{"compound": "bare Mo(110) slab", "system": "C atom (bonded to 3 H and C) of intact adsorbed BuPO3H2, at a coverage of 0.65/nm²", "method": "RPBE ΔSCF on r2SCAN+rVV10 geometries", "remark": "not checked against measurements", "core-level C 1s binding-energy shift (relative to C bonded to 3 H and C in gaseous BuPO3H2, after adding the adsorbate-free surface's work function) [eV]": -1.37}
{"compound": "hydroxylated wurtzite ZnO(0001), with 5.6 bridging OH per nm²", "system": "C atom (in CH3Ga; bonded to 3 H and Ga) of the adsorbed product of the step O-H* + O-GaMe2* → (O)2GaMe* + CH4 (earlier: GaMe3 binds at O-H and loses Me as CH4), coverage 0.92 per nm²", "method": "r2SCAN ΔSCF on r2SCAN+rVV10 geometries", "remark": "not checked against measurements; the slab has an unscreened polarization field; the product may have lower forms", "chemical shift ΔEb of the C 1s core level relative to C with 3 H and one Ga as bonded neighbours in an isolated Ga(CH3)3 molecule [eV]": -2.26, "carbon 1s initial-state core-level shift relative to C bonded to 3 H and Ga in gaseous GaMe3 [eV]": -1.16, "relaxation part of the C 1s core-level binding-energy shift relative to C with 3 H and Ga neighbors in isolated gas-phase GaMe3 [eV]": -1.10}
{"compound": "bare β-Si3N4(0001)", "system": "C atom (in C6H17N2Si; bonded to 3 H and Si) of reacted SiMe2(NMe2)2 (split into C6H17N2Si (on N and Si) and H (on N)), coverage 0.67 per nm²", "method": "PBEsol ΔSCF on r2SCAN+rVV10 geometries", "remark": "not checked against measurements; the surface is metastable, as it has a lower form; other products may be lower", "C 1s XPS chemical shift vs. C bonded to 3 H and one Si in gas-phase BDMADMS [eV]": 0.39}
{"compound": "α-cristobalite SiO2(101) with 4.9 single silanols per nm²", "system": "C atom (in C4H10GaO3; bonded to 3 H and C; one of 2 alike) of the adsorbed product of the step O-GaEt2* + O3 → O-GaEt(OOOEt)* (earlier: GaEt3 binds at O-H and loses Et as C2H6), coverage 0.61 per nm²", "method": "PBEsol ΔSCF on r2SCAN+rVV10 geometries", "remark": "not checked against measurements; the product may have lower forms", "C 1s binding energy shift relative to C bonded to 3 H and C in gas-phase GaEt3 [eV]": -0.32}
{"compound": "4H-SiC", "space_group": "P63mc", "system": "Al on Si's site next to C on Si's site, 4H polytype, charge -1, on the Si site with 4 C at 1.88 to 1.89 Å, atom: C with 3 Si at 1.84 to 1.85 Å and 1 Al at 1.97 Å, 2.0 Å from the defect", "method": "PBEsol ΔSCF on r2SCAN geometries", "remark": "such values missed their lab check", "C 1s core-level shift relative to the same site in the perfect crystal [eV]": -1.06, "C 1s core-level binding energy shift relative to the average over C sites in the perfect crystal [eV]": -1.09}
{"compound": "hydroxylated α-Al2O3(0001), with 15.3 bridging OH per nm²", "system": "C atom (in a molecule with no bond to the surface; bonded to 3 H and Si; one of 3 alike) of intact adsorbed SiMe3(NMe2), coverage 0.73 per nm²", "method": "PBEsol ΔSCF on r2SCAN+rVV10 geometries", "remark": "not checked against measurements", "C 1s CLS (reference: C bonded to 3 H and 1 Si in gaseous TMSDMA) [eV]": -0.85}
{"compound": "Ir(111) slab with a p(2×2) array of O adatoms in threefold fcc positions (¼ monolayer)", "system": "C atom (bonded to H and C, and to 2 Ir of the surface) of intact adsorbed C2H2, at a coverage of 0.98/nm²", "method": "RPBE ΔSCF on r2SCAN+rVV10 geometries", "remark": "not checked against measurements; a bond of the surface opens", "vacuum-referenced C 1s binding-energy shift ΔEb (adsorbate-free work function φ added) from C attached to H and C in gaseous C2H2 [eV]": -2.36}
{"compound": "fluorinated monoclinic HfO2(001) surface with 7.6 bridging F atoms per nm²", "system": "C atom (bonded to H, 2 C and Hf; one of 5 alike) of intact adsorbed HfCp(NMe2)3, at a coverage of 0.95/nm²", "method": "PBEsol ΔSCF on r2SCAN+rVV10 geometries", "remark": "not checked against measurements; one of several forms of this termination; the surface is metastable, as it has a lower form", "carbon 1s core-electron binding energy shift (ΔCEBE) relative to C bonded to H, 2 C and Hf in tris(dimethylamino)cyclopentadienyl hafnium vapor [eV]": 0.12}
{"compound": "SiO2 on 4H-SiC(11-20)", "system": "C atom (bonded to 3 Si at 1.77 to 1.78 Å; 2.0 Å from the defect's centre; 5.3 Å into the 4H-SiC from the interface) at a Si vacancy (charge -3; spin moment 1 μB; 5.3 Å into the 4H-SiC from the interface) in a stack", "method": "r2SCAN ΔSCF on HSE06 geometries", "remark": "atoms' shifts narrowly missed their lab check; one small model of the interface; the mean of any spin-split line", "ΔEB(C 1s) relative to the mean EB inside the 4H-SiC without the defect [eV]": -3.04}
{"compound": "hydrogen-free diamond(100) (2×1) symmetric-dimer surface", "system": "C atom (in C2H5S; bonded to 2 H, C and S) of reacted EtSH (split into C2H5S (on C) and H (on C)), at a coverage of 0.99/nm²", "method": "HSE06 ΔSCF on r2SCAN+rVV10 geometries", "remark": "not checked against measurements; other products may be lower", "core-level C 1s binding-energy shift relative to C bonded to 2 H, C and S in gaseous EtSH [eV]": -1.00}
{"compound": "bare Ru(0001) slab", "system": "C atom (bonded to O and Co) of intact adsorbed Co(CO)3(NO), at a coverage of 0.99/nm²", "method": "RPBE ΔSCF on r2SCAN+rVV10 geometries", "remark": "not checked against measurements; partly dissociated, with a bond stretched by over 18%", "C 1s BE shift (adsorbate-free surface WF added, ref. C bound to O and Co in Co(CO)3(NO) gas) [eV]": -2.98}
{"compound": "bare Rh(111) slab", "system": "C atom (bonded to 3 H and N; one of 6 alike) of intact adsorbed Al(NMe2)3, at a coverage of 1.01/nm²", "method": "RPBE ΔSCF on r2SCAN+rVV10 geometries", "remark": "not checked against measurements", "core-level C 1s binding-energy shift (relative to C bonded to 3 H and N in gaseous Al(NMe2)3, after adding the adsorbate-free surface's work function) [eV]": -0.67}
{"compound": "a-InGaZnO4 with OH coverage of 6.9 nm⁻²", "system": "C atom (in C4H12N2Sn; bonded to 3 H and N; one of 4 alike) of the adsorbed product of the step O-H* + O-Sn(NMe2)3* → (O)2Sn(NMe2)2* + HNMe2 (earlier: Sn(NMe2)4 binds at O-H and loses NMe2 as HNMe2), at a coverage of 0.86/nm²", "method": "HSE06 ΔSCF on r2SCAN+rVV10 geometries", "remark": "not checked against measurements; one small patch, and a learned potential made the glass; the surface is metastable, as it has a lower form; the product may have lower forms", "shift in C 1s binding energy from that of C bonded to 3 H and N in tetrakis(dimethylamido)tin(IV) vapour [eV]": -0.99}
{"compound": "hydroxylated hexagonal La2O3(0001) surface at a coverage of 10.0 OH nm⁻²", "system": "C atom (in C6H16N2Zr; bonded to 3 H and N; one of 2 alike) of the adsorbed product of the step O-H* + O-Zr(NEtMe)3* → (O)2Zr(NEtMe)2* + HNEtMe (earlier: Zr(NEtMe)4 binds at O-H and loses NEtMe as HNEtMe), at a coverage of 0.83/nm²", "method": "HSE06 ΔSCF on r2SCAN+rVV10 geometries", "remark": "not checked against measurements; one of several forms of this termination; the surface is metastable, as it has a lower form; the product may have lower forms; a little less sure, as it converged slowly", "C 1s BE shift relative to the average over 4 C atoms with 3 H and one N neighbor in free Zr(NEtMe)4 molecules [eV]": -1.73}
{"compound": "hydroxylated m-ZrO2(-111) at a bridging OH coverage of 4.5 nm⁻²", "system": "C atom (in C11H19O2; bonded to H and 2 C) of reacted 2,2,6,6-tetramethyl-3,5-heptanedione (enol) (split into C11H19O2 (on Zr) and H (on O)), at a coverage of 0.56/nm²", "method": "PBEsol ΔSCF on r2SCAN+rVV10 geometries", "remark": "not checked against measurements; other products may be lower", "core-level C 1s binding-energy shift (relative to C bonded to H and 2 C in gaseous Hthd) [eV]": -0.83}
{"compound": "bare Cu(111) slab", "system": "C atom (in C6H16NSi; bonded to 3 H and C; one of 4 alike) of reacted SiH3(NiPr2) (split into C6H16NSi (on Cu) and H (on Cu)), at a coverage of 1.14/nm²", "method": "RPBE ΔSCF on r2SCAN+rVV10 geometries", "remark": "not checked against measurements; other products may be lower; the hole is probably overscreened in this small cell; a charge-transfer final state, so the main line may lie higher", "vacuum-referenced C 1s binding-energy shift (work function of the adsorbate-free surface added) vs. gas-phase SiH3(NiPr2) (C bonded to 3 H and C) [eV]": -0.30}
{"compound": "Ge(100)-2×1 surface saturated with H–Ge–Ge–SH dimers, all oriented the same way within a row", "system": "C atom (in C2H6Al; bonded to 3 H and Al; one of 2 alike) of the adsorbed product of the step S-H* + AlMe3 → S-AlMe2* + CH4, at a coverage of 0.78/nm²", "method": "HSE06 ΔSCF on r2SCAN+rVV10 geometries", "remark": "not checked against measurements; the product may have lower forms", "C 1s core-electron binding energy shift (ΔCEBE) relative to C attached to 3 H and Al in an isolated Al(CH3)3 molecule [eV]": -1.35}
{"compound": "bare TiO2 anatase (101) surface", "system": "C atom (in C4F6; bonded to 2 F and 2 C; one of 2 alike) of reacted hexafluorobutadiene (rearranged), at a coverage of 0.86/nm²", "method": "PBEsol ΔSCF on r2SCAN+rVV10 geometries", "remark": "not checked against measurements; other products may be lower", "BE(C 1s) − BE(C 1s, C bonded to 2 F and C in C4F6 gas) [eV]": 0.20}